1. Al1 Ti2 V1 in Fm-3m: r2SCAN position of the reflectivity dip 610 nm, reflectance at the dip 48 %
2. Sr3Ga4Sn2 in C2/m: r2SCAN position of the reflectivity dip 450 nm, reflectance at the dip 43 %